| formula | space group | system | theory | remark | result |
|---|---|---|---|---|---|
| Bi4O3S3 | #5 | - | r²SCAN+D3(BJ)-ATM | - | calculated E_g 1.25 eV |
| ordered In0.8Al0.2P | #44 | at 2 GPa | MACE-MPA-0 (machine-learned potential) | - | atomic volume 24.7 Å3/atom |
| Sc3AlO6 | R3 | - | PBEsol | - | heat of formation -3.47 eV/atom |
| BiO2 | #136 | +1.2% uniaxial strain along [001] | PET-OMat-S (machine-learned potential) | - | ΔE vs. the undeformed cell 1.066 meV/atom; uniaxial stress σ (positive in tension) 1.794 GPa |
| TiS2 | - | atomically thin sheet | PW91+SOC | - | calculated E_g 0.00 eV |
| beta-SiBr4 | - | +1% biaxial strain in the (100) plane | LDA | - | calculated E_g 3.80 eV |
| CuCo5 | #187 | - | PBE | - | electronic DOS in a window of about ±0.2 eV centered on the Fermi energy 0.875 states/eV per atom; degree of spin polarisation around E_F -63.04 %; max. atomic spin moment m_s 1.607 μB |
| Sn2CuAu | #164 | - | PBEsol+D3(BJ) | doubtful: it includes the strain energy of another functional's geometry | heat of formation -0.15 eV/atom |